Simulation summary

the reaction cyclo[CH2CH2CH2CHCHCH]* → chd* + H* on Ir(211), chd: 1,3-cyclohexadiene by harmonic transition-state theory on optB88-vdW//rev-vdW-DF2 (remark: the same calculation in rev-vdW-DF2 missed its lab check on barriers) → log10 k_fwd (s⁻¹) at 200 °C 8.6, log10 k_fwd (s⁻¹) at 300 °C 9.3, log10 k_fwd (s⁻¹) at 400 °C 9.8, log10 of the reverse rate coefficient in s⁻¹ per surface site at 300 °C, for unit coverages of the reacting species 4.2
H impurity at the hcp Ru (101̄1)[12̄10] symmetric tilt GB, interstitial segregant, 2.53 atoms/nm² of boundary by PBEsol + Landauer transport (remark: the same calculation in r2SCAN missed its lab check on pure metals' clean boundaries) → increase in resistance-area product over the clean boundary 0.018 fΩ m², specific resistance 0.301 fΩ m², 1 − T̄ (T̄ = mean electron transmission probability) 32.7 %, Landauer conductance per unit cross-sectional area 1.087 ×10¹⁵ S/m²
gas-phase reaction cyclo[C(CH3)CH2CH2CH2CH2CH] → cyclo[C(CH3)CHCH2CH2CHCH] + H2 by RPBE//PBE0-D3(BJ) (remark: the same calculation in ωB97M-V missed its lab check on main-group barriers) → ΔH‡_298 (single step) 228.0 kJ mol⁻¹
second transition state in the aqueous cleavage of the Si-O bond of Si(OH)3-OB(OH)2 (a cluster model of borosilicate glass) by HF with H3O⁺, 3 further explicit waters, etchant at 1 mol/L, its parts already together, associative path; at this point: Si-O breaks and 2 H transfers by B3LYP-D4/C-PCM → internuclear distance of the scissile Si–O bond to the leaving group 1.886 Å, imaginary-mode frequency νi (magnitude) 577 cm⁻¹
SiMe3F adsorbed on bare α-Al2O3(0001), coverage 0.73 per nm², intact by HSE06-D3//r²SCAN+rVV10 (remark: not checked against measurements; at best metastable, as a reacted form is lower in r2SCAN+rVV10) → adsorption energy E_ads (negative = exothermic) -1.51 eV
amorphous InGaZnO₄ generated with a cooling rate of 3 K/ps, O atom (bonded to 1 Ga and 2 Zn at 1.82 to 1.94 Å), quenched structure 7, no defects by r2SCAN meta-GGA (remark: such values missed their lab check; a learned potential made the glass) → ¹⁷O quadrupolar coupling constant C_Q 5.34 MHz, EFG asymmetry parameter η 0.49
bare (001) face of TiSi₂ in the C54 structure (Strukturbericht notation), reaction [C4H9S]* + MoCl5 → Cl* + [C4H9S]MoCl4 at a full inhibitor layer of butanethiol (bound by BuSH → C4H9S* + H*; 5.1 per nm²), 1.57 nm² supercell by r²SCAN+rVV10 (remark: not checked against measurements; from a constrained structure, not a true saddle; other bonds change too; the adsorbed precursor is ionized, so this holds only at about one per cell; the slab has a lower form) → activation energy Ea referenced to the adsorbed state 1.19 eV
zinc-blende gallium monoarsenide in #216, point defect W_{Ga}, charge state +1, 2 unpaired electrons, free-carrier scattering neglected, defect concentration 1 × 10²⁰ cm⁻³ by HSE06 (partly with r²SCAN force constants) + T-matrix and Boltzmann transport (remark: the same calculation in r2SCAN missed its lab check on dopants that give free carriers; the defect's scattering is probably a little low; leaves out scattering by the defect's spin or reorientation) → average phonon-defect relaxation rate 1/τ at 0.5 THz, force-constant change only 0.015 ns⁻¹, average phonon-defect relaxation rate 1/τ at 1 THz, force-constant change only 0.32 ns⁻¹, average phonon-defect relaxation rate 1/τ at 1.5 THz, force-constant change only 2.4 ns⁻¹, average phonon-defect relaxation rate 1/τ at 2 THz, force-constant change only 15 ns⁻¹, average phonon-defect relaxation rate 1/τ at 3 THz, force-constant change only 22 ns⁻¹, average phonon-defect relaxation rate 1/τ at 4 THz, force-constant change only 4.2 ns⁻¹
an isolated pair of neutral He and Os atoms, lowest electronic state found, spin-unrestricted by scalar-relativistic CCSD(T) (remark: unlike r2SCAN's) → difference between the numbers of majority- and minority-spin electrons at 0.35 Å 2, difference between the numbers of majority- and minority-spin electrons at 0.4 Å 2, difference between the numbers of majority- and minority-spin electrons at 0.45 Å 2, difference between the numbers of majority- and minority-spin electrons at 0.5 Å 2, difference between the numbers of majority- and minority-spin electrons at 0.6 Å 2, difference between the numbers of majority- and minority-spin electrons at 0.7 Å 2
gaseous ZrCp2⁺, doublet, cation of: bis(cyclopentadienyl)zirconium by ωB97X-D3(BJ) → ZPE correction 4.630 eV
hafnium(IV) oxide, O primary knock-on atom (PKA), monoclinic baddeleyite structure, axes a < b < c, β = 99°, bonded to 3 Hf, 192-atom cell at 0 K, kicked along [-1 -0.35 0.36], 68° from pointing at a bonded neighbour, on a line that passes 0.8 Å from the Hf atom 3.5 Å ahead, one trajectory after a recoil of 35.7 eV by r²SCAN molecular dynamics → E_kin of the PKA at 27.79 fs 5.35 eV, E_kin of the PKA at 41.91 fs 1.27 eV, E_kin of the PKA at 62.29 fs 0.70 eV, E_kin of the PKA at 93.77 fs 0.45 eV, E_kin of the PKA at 139.63 fs 0.58 eV, E_kin of the PKA at 211.29 fs 0.48 eV
Si-doped monoclinic ZrO₂ (P21/c) with 12.5% of the cations substituted and the dopants clustered on neighboring sites, relaxed lattice, Zr₂₈Si₄O₆₄ simulation cell by DFT-LDA (remark: not checked against measurements; the monoclinic phase is strongly distorted) → shortest cell edge in the pseudocubic setting 5.048 Å, intermediate pseudo-cubic cell parameter 5.061 Å, length of the longest pseudocubic cell edge 5.312 Å